| formula | space group | case | theory | DOS within ~0.4 eV of EF [states/eV per atom] |
|---|---|---|---|---|
| Sr₂PdNi₃Sn₄ | P-4m2, #115 | neutral vacant tin site (Va_Sn) (site 2 of 3), calculated in a cell of 30 atoms | PBEsol | 0.678 |